First-principles data

Compound, System, Functional, Remark, Mean length of the bonds involved in the stretch [Å]
"SiO2(101) (α-cristobalite, 4.9 single silanols/nm²)", "band of the O-H stretch of hydrogen-bonded OH bonded to Si (the lower in wavenumber of 2 such; one mode per cell) at the reacting site after the step Ru(chd)(CO)3 → Ru(chd)(CO)2* + CO (chd = 1,3-cyclohexadiene), simulation cell of 1.6 nm²", rev-vdW-DF2, the product may have lower forms, 0.980